Calculated properties

Q: What does PBEsol ΔSCF on r2SCAN+rVV10 geometries give for a surface Co atom (bonded to 9 Co, and to O of the adsorbate; 0.1 Å above the adsorbate-free surface's top heavy atom; one of 2 alike) beside intact adsorbed acetylacetone (enol) on bare Co(0001) surface (coverage 1.19 per nm²) (remark: its lab check passed, but had no case like this; its calibration, in a metal, may not carry over; about the mean of a spin-split line)?
A: The core-level Co 2p3/2 binding energy (from the Fermi level, calibrated to one measured line) is 778.14 eV.

Task: estimate the r2SCAN ΔSCF on r2SCAN+rVV10 geometries result for a surface Co atom (bonded to 7 Si, and to Zn of the adsorbate; 0.6 Å below the adsorbate-free surface's top heavy atom; one of 2 alike) beside reacted ZnEt2 (split into C2H5Zn (on Co and Si) and C2H5 (on Si)) on (111)-oriented CoSi2 with a bare surface ending in the atomic planes Si, Co, Si (coverage 0.91 per nm²) (remark: its lab check passed, but had no case like this; its calibration, in a metal, may not carry over; other products may be lower).
Answer: core-level Co 2p3/2 binding energy (from the Fermi level, calibrated to one measured line) 778.26 eV

Q: What does HSE06 ΔSCF on r2SCAN+rVV10 geometries give for a Co atom (in a molecule with no bond to the surface; bonded to 5 C and Co; one of 2 alike) of intact adsorbed dicobalt hexacarbonyl tert-butylacetylene on a-SiO2 (4.1 Si-CH3/nm²) (coverage 0.69 per nm²) (remark: its lab check passed, but had no case like this; one small patch, and a learned potential made the glass; its calibration, in a metal, may not carry over; less sure for a transition metal in a compound)?
A: The core-level Co 2p3/2 binding energy (from the vacuum level of the adsorbate-free surface, calibrated to one measured line) is 785.72 eV.